Simulation summary

Formula  Space group  Theory  per-atom electron population of the occupied Ag(4d) states  Centre of gravity of the occupied Ag 4d states with respect to the Fermi energy [eV]
Sc4NiPd2Ag  R-3m  DFT (r2SCAN)  9.7  -5.65